{"formula": "cubic yttrium oxide", "sg": "Ia-3, cubic", "case": "point defect Sn_Y, charge -1, on the Y site with 6 O at 2.28 Å, atom: Y with 6 O at 2.17 to 2.39 Å, 3.6 Å from the defect", "xc": "r²SCAN", "ground-state Bader charge of Y [e]": 2.19, "Y Bader charge variation ΔQ with respect to the perfect lattice [e]": -0.01}